Calculated properties

Within r²SCAN, Li₂CaGd₃Ru₂O₁₂ in #1 is found to have a computed band-gap energy of 0.1 eV. ZnGa2SiAs4 in I-42m was studied in HSE, where its computed band-gap energy equals 1.6 eV. Ag₁₆Si₇CS₂₄ in #1 was studied in r2SCANh, where its computed band-gap energy equals 2.4 eV. Within HSE, Y3VO6 in Cmc21 is found to have a computed band-gap energy of 3.1 eV.